First-principles data

Calculations on ThCr2Si2-type LaCo2P2 (I4/mmm) (spins alternating (001) planes) with AM05 yield a volume of 15.3 Å³ per atom.

With DFT-LDA, we obtain for GeSi5N8 (Pm) (-0.8% biaxial strain in the (010) plane) a lattice constant a of 7.579 Å, a lattice constant b of 2.935 Å, a lattice constant c of 7.601 Å, a density of 3.679 g/cm³, a mean distance to the nearest neighbour of 1.725 Å and a shortest distance from N to its first shell of neighbours of 1.705 Å.